Calculated properties

[r2SCAN] Ti3ZrRu4 (space group C2/m): mean distance from the Ti site to its 8 nearest neighbours = 2.693 Å